Simulation summary

tetragonal Ti2TaFe [P4/mmm] by PBEsol → mean atomic volume 15 A^3/atom
HfRhGa [Pnma] by SevenNet-l3i5 (machine-learned potential) → mean atomic volume 17 A^3/atom
In2Ga2N3As [R3m] by PBEsol → mean atomic volume 16 A^3/atom
hexagonal SrPd3Au2 [P6/mmm] by PBEsol → mean atomic volume 19 A^3/atom
hexagonal Nb4Ga3 [P6/mmm], -0.5% uniaxial strain along [1-100] by SG4 → mean atomic volume 16 A^3/atom
orthorhombic Sn4PbSi3 [Amm2] by PBEsol → mean atomic volume 29 A^3/atom
orthorhombic Pd4LiAg2 [Immm] by HSE06 → mean atomic volume 15 A^3/atom
trigonal Mg2TaS3 [P-3m1] by r2SCAN → mean atomic volume 17 A^3/atom
monoclinic SrBi2O4 [C2/m], at 1 GPa by rev-vdW-DF2 → mean atomic volume 18 A^3/atom
Al3B3N4As2 [P3m1] by r²SCAN+rVV10 → mean atomic volume 11 A^3/atom
monoclinic Zr2CoGe2 [C2/m] by r2SCAN → mean atomic volume 17 A^3/atom
tetragonal Ba2SrRuO6 [I4/m] by PBEsol → mean atomic volume 15 A^3/atom
orthorhombic InAl3PAs3 [Pmm2], -1.6% uniaxial strain along [001] by GFN1-xTB (tight binding) → mean atomic volume 23 A^3/atom
monoclinic FeSeO [P21/c], -1.2% biaxial strain in the (100) plane by HSE06 → mean atomic volume 12 A^3/atom
monoclinic C2H5F6N2Bi [P21/c] by r²SCAN+D3(BJ) → mean atomic volume 11 A^3/atom
monoclinic Cu2HgPbSe2Te2 [C2], -2% uniaxial strain along [001] by PET-MAD-S 1.6 (machine-learned potential) → mean atomic volume 28 A^3/atom